3R-copper aluminum dioxide was studied in PBEsol with ACBN0's U's, where its average ACBN0 Hubbard U on the p orbitals of the most electronegative anion equals 6.7 eV.
Within PBEsol with ACBN0's U's, CuPd2O3 (Cccm) is found to have an average ACBN0 Hubbard U on the p orbitals of the most electronegative anion of 4.9 eV.